First-principles data

Compound & Symmetry & Case & Method & Remark & log₁₀ c$_v$ for 50% C trapping at 100 °C (c$_v$ in vacancies per host atom) & log₁₀ c$_v$ for 50% C trapping at 400 °C (c$_v$ in vacancies per host atom) & log₁₀ c$_v$ for 50% C trapping at 800 °C (c$_v$ in vacancies per host atom) \\
\hline
NiAl & #221 & carbon trapped by the nickel vacancy & DFT (r2SCAN) & not checked against measurements & -6.8 & -4.0 & -2.7 \\
Ni$_3$Si & #221 & carbon trapped by the silicon vacancy & DFT (r2SCAN) & not checked against measurements & -13.9 & -8.5 & -6.1 \\
CoSi & #198 & carbon trapped by the silicon vacancy & r2SCAN+rVV10 on rescaled r2SCAN geometries & not checked against measurements & -44.9 & -25.1 & -15.9 \\
TiAl & P4/mmm & C trapped at a vacancy of Al & RPBE on rescaled r2SCAN geometries & not checked against measurements; run without spin, though r2SCAN would give the crystal moments & -3.4 & -2.2 & -1.6 \\